[DFT (r2SCAN)] GaFeB [I4_1/amd, tetragonal]: calculated density = 6.90 g/cc, decomposition energy (negative if stable) = 31 meV per atom, E_coh = 4.71 eV atom⁻¹, DOS at E_F = 0.26 per eV per atom
[r2SCAN+rVV10] WSc2MgTe6 [C2/m, monoclinic]: calculated E_g (direct) = 0.34 eV
[DFT (r2SCAN)] (111)-oriented AuIrTa6 surface [Pm-3, cubic]: work function = 4.0 eV
[DFT (r2SCAN)] La2Sr3Sb4 [P4_12_12, tetragonal]: net spin moment = 0.0 Bohr magnetons per atom
[DFT (r2SCAN)] BaYGe2 [P21/c]: net spin moment = 0.0 Bohr magnetons per atom
[DFT (r2SCAN)] NbCr2C2 [P-3m1], (01-13) surface: work function = 4.0 eV
[DFT (r2SCAN)] CaIn3Ge4 [P-3m1]: average volume per atom = 26 Å³/atom
[DFT (r2SCAN)] Al3O5 [C2/m, monoclinic]: maximum on-site magnetic moment = 0.56 μB, magnetization = 0.00 T, energy of the lowest non-ferromagnetic order relative to the ferromagnetic state = -28 meV per magnetic atom